We ran DFT-PBEsol on intermetallic CrPt6Mn [P4/mmm, #123] and found that its V/N is 14 Å³ per atom.
When CsHSe [P2_1/m, #11] is calculated with DFT-PBEsol, the direction-averaged hole mass m_h (harmonic mean) is 0.891 m_e.